Compound; Symmetry; System; Method; Remark; Result
SrCa2Ni3O6; Cmmm; -; MACE-MPA-0 (machine-learned potential); without LO-TO splitting; ω_max(Γ) 416 cm⁻¹
cubic NbNaF3; Pm-3m, no. 221; P = 12 GPa; r2SCAN; -; volume per atom 13.7 Å³/atom
zinc-blende SnGe; -; -; GFN1-xTB (tight binding); -; structural energy difference relative to the R3m form -62.93 meV atom⁻¹
ZnSiS3; -; sheet; LDA; -; electronic DOS in a window of about ±0.2 eV centered on the Fermi energy 0.218 states/eV per atom